DFT results

CuGa3P2Se2 (space group No. 115), at T = 300 K by r2SCAN meta-GGA → lattice contribution to the thermal conductivity 11 W/(m·K), k_L (no isotope scattering) 11 W/(m·K), phonon thermal conductivity for a grain size of 100 nm 4.7 W/(m·K), lattice thermal diffusivity α_L 6.0 mm²/s, volumetric heat capacity at constant volume 1.79 MJ/(m³ K), heat-capacity-weighted anharmonic phonon linewidth as a percentage of frequency 1.4